Calculated properties

When Li2BaAsP in I4mm is calculated with LAK, the calculated band gap E_g is 0.83 eV.

When MoRuAl in I4mm is calculated with TM, the V/N is 14.1 Å3/atom.